Crystal	Space group	Case	Functional	Remark	Result
tetragonal TiAl intermetallic	P4/mmm	chlorine trapped by the aluminum vacancy, Cl coordinated by 4 Ti and 4 Al, vacancy formation energy included, Cl referenced to Cl2 gas and removed Al to elemental Al	PBEsol on rescaled r²SCAN geometries	not checked against measurements; run without spin, though r2SCAN would give the crystal moments	solution energy without ZPE correction 1.19 eV; dissolution energy with r2SCAN zero-point correction 1.22 eV
SiH3Cl adsorbate on Ni/Si-terminated NiSi(111) with a preadsorbed iPr-dad density of 0.6 nm⁻²	-	1.54 nm² cell, iPr-dad: 1,4-diisopropyl-1,4-diazabutadiene	r²SCAN+rVV10//rev-vdW-DF2	the same calculation in rev-vdW-DF2 missed its lab check on clean surfaces; an adsorbed state may be short-lived	adsorption energy (negative values indicate binding) -0.38 eV
La2Si2O7 (amorphous)	-	reaction Si-O + H2 → Si-H + H-O of one molecule with one Si-O bond, at the transition state, for one typical 1.61 Å Si–O bond, with the attacked Si bonded to 4 O and the leaving O to 1 Si and 2 La at 95° and 139° to the bond	r²SCAN+rVV10	a learned potential made the glass; other bonds change too; the attacked bond doesn't fully break	imaginary frequency ν‡ with the rest of the glass network frozen 267 cm⁻¹; Si(attacked)–O(leaving) distance 1.69 Å; d(Si–H) between the attacked atom and the attacking atom from the molecule 1.99 Å; d(H_attacking–H_transferred) 1.46 Å; interatomic distance between the departing O and the migrating H 1.02 Å
a-SiO2 with a free-OH surface coverage of 1.4 groups/nm²	-	etch step (*O)3Si(OH) + HF(g) + HF(g) → (*O)3SiF + HF(g) + H2O(g) (HF replacing OH, with a second HF as the proton's relay), surface Si with pre-reaction bonds to O of 1.62, 1.64, 1.64 and 1.66 Å, of which the 1.62 Å one breaks, lateral cell area 1.45 nm²	RPBE//r²SCAN+rVV10	not checked against measurements; one patch of a glass that a learned potential made; one site of one small amorphous model; the surface is metastable, as it has a lower form	total adsorption energy of the two co-adsorbed reactants (negative for exothermic adsorption) -0.44 eV
aqueous oxidation of the Si-Si bond of SiF3-SiH2CH3 (a cluster model of carbon-doped silicon) by HO2⁻	-	reactants plus 3 explicit H2O, etchant conc. 1 M, multistep oxidative route	ωB97M-V/SMD//B3LYP-D4	this method missed its lab check; another path, with a much lower barrier, may be taken instead	gas-phase electronic contribution to the activation free energy at 25 °C 34.1 kJ mol⁻¹; continuum solvation component of the Gibbs free energy barrier at 25 °C 17.3 kJ mol⁻¹; ΔZPE‡ at 25 °C -9.0 kJ mol⁻¹; thermal enthalpy component of the free energy barrier at 25 °C 2.9 kJ mol⁻¹; entropic barrier −TΔS‡ at 25 °C -8.2 kJ mol⁻¹
amorphous In-Ga-Zn oxide (In:Ga:Zn = 2:1:3)	-	O atom (bonded to 2 In and 1 Zn; 3.75 Å from the defect) at an O vacancy holding two H (charge +2; as one H on metal and a hydroxyl; the missing O was bonded to 4 In; nearest metals In at 2.2 Å, In at 2.2 Å, In at 2.5 Å, Zn at 3.0 Å and In at 3.1 Å)	HSE06 on r²SCAN geometries	such values missed their lab check; a learned potential made the glass; includes a lasting rearrangement of the glass	¹⁷O quadrupolar coupling constant C_Q -3.99 MHz
reaction in which HO2⁻ in water oxidizes the silicon–silicon bond of the Si model cluster Si(SiH3)(OH)2-SiH3	-	reactants plus 4 explicit H2O, etchant conc. 1 M, multistep oxidative route	ωB97M-V/SMD//B3LYP-D4	this method missed its lab check	ΔG(separated reactants → reactant complex) at 25 °C -15.8 kJ mol⁻¹; free energy of the Si–O bond-forming transition state TS1 relative to the isolated reactants at 25 °C 12.4 kJ mol⁻¹; Gibbs free energy of the intermediate (adduct) relative to the separated reactants at 25 °C 0.9 kJ mol⁻¹; Gibbs free energy change from the separate reactants to transition state 2 (Si–O bond formation, Si–Si and O–O bond rupture, H transfer) at 25 °C 12.4 kJ mol⁻¹; G_rel of the product complex (25 °C, reference: infinitely separated reactants) -563.9 kJ mol⁻¹
hydroxylated (111)-oriented MgO slab with 13.1 bridged OH groups per nm²	-	surface O atom (bonded to H, and to C of the adsorbate; donating an H bond to F; 2.4 Å above the adsorbate-free surface's top heavy atom) beside reacted CF2 (split into CHFO (with OH from the slab, with no bond to the surface) and F (on Mg)), at a coverage of 1.09/nm²	r²SCAN ΔSCF on r²SCAN+rVV10 geometries	its lab check passed, but had no case like this; other products may be lower; less sure, as electrons probably drifted into a level that the hole pulls down	binding energy E_b of the oxygen 1s level with respect to the vacuum level of the surface without adsorbates (calibrated to one measured line) 537.81 eV; O 1s BE shift from the substrate signal 5.58 eV; O 1s core-level shift from the substrate line (final-state part only) 1.00 eV